Q: What does r2SCAN molecular dynamics give for the recoil ejection of S from the surface of monolayer WS2 (kick 25° from the outward normal at a random open azimuth to the S atom, which has 3 S-W bonds to the surface and is outermost, 1.39 nm² cell at 0 K, one trajectory after a recoil of 6.614 eV)?
A: The outward z-displacement of S at time 234.42 fs is 3.51 Å.